Computed values

| compound | symmetry | theory | energy position of the first unoccupied 4f state from r²SCAN+U [eV] | top of the occupied 4f states (r2SCAN+U) [eV] |
|---|---|---|---|---|
| monoclinic europium bismuth oxide EuBi₂O₄ | C2/m, monoclinic | r2SCAN+U, with Eu²⁺ and U = 5 eV | 9.6 | -0.1 |
| trigonal EuB₂O₃F₂ | P31m, trigonal | r2SCAN+U, with Eu²⁺ and U = 5 eV | 13.8 | 2.8 |
| monoclinic Eu₄PBr₅ | C2/m, monoclinic | r2SCAN+U, with Eu²⁺ and U = 5 eV | 9.3 | -0.9 |
| rhombohedral Eu₃(AsO₄)₂ | R3̄m, rhombohedral | r2SCAN+U, with Eu²⁺ and U = 5 eV | 13.3 | 2.7 |